Calculated properties

Ca3Hf2PbO9 [P-3m1] by SevenNet-l3i5 (machine-learned potential) (remark: without LO-TO splitting) → highest phonon wavenumber at q = 0 (without LO–TO splitting) 839 cm-1